First-principles data

| crystal | space group | theory | result |
|---|---|---|---|
| FeSeS | Pmn2$_1$ | r2SCAN shifted to the HSE06 gap | real part of the refractive index for E ∥ a at 589 nm 3.87; refractive index n$_b$ at 589 nm 4.18; index of refraction for c-polarized light (589 nm) 4.41 |
| LiBiSeS | R3m | r2SCAN shifted to the HSE06 gap + spin-orbit coupling | ordinary refractive index at 589 nm 4.31; index of refraction for c-polarized light (589 nm) 3.89 |
| BaLaNpO6 | P-31c | r2SCAN shifted to the HSE06 gap | ordinary refractive index at 589 nm 2.09; index of refraction for c-polarized light (589 nm) 1.92 |
| Na$_3$Sr$_2$RuO$_6$ | C2/m | r2SCAN shifted to the HSE06 gap | refractive index approximately perpendicular to (001) at a wavelength of 589 nm 2.04; n(589 nm) at 8° from the a axis 2.09; refractive index n$_b$ at 589 nm 2.10 |
| NbI$_5$ (niobium pentaiodide) | P$\bar{1}$ | r2SCAN+rVV10 shifted to the HSE06 gap | RI at 589 nm (vibration direction 29° from b) 2.67; n at 589 nm along the indicatrix axis 39° from the crystallographic c axis 2.80; n(589 nm) at 49° from the a axis 3.02 |
| K$_3$NaCu$_2$H$_6$ | P$\bar{3}$m1 | r2SCAN shifted to the HSE06 gap | ordinary refractive index at 589 nm 1.84; index of refraction for c-polarized light (589 nm) 1.83 |
| C10H10N5O6V | P-1 | r2SCAN+rVV10 shifted to the HSE06 gap | n(589 nm) at 27° from the a axis 1.72; n at 589 nm along the indicatrix axis 34° from the crystallographic c axis 1.80; RI at 589 nm (vibration direction 29° from b) 1.94 |
| Cu$_{2}$GaO$_{7}$SmSr$_{2}$ | Ima2 | r2SCAN shifted to the HSE06 gap | real part of the refractive index for E ∥ a at 589 nm 1.95; refractive index n$_b$ at 589 nm 2.39; index of refraction for c-polarized light (589 nm) 2.37 |